DFT results

SnCd3Se2Te2 (P4mm), +1.6% uniaxial strain along [110]
functional: DFT-PBE
DOS near EF (about ±0.2 eV): 0.248 states/eV per atom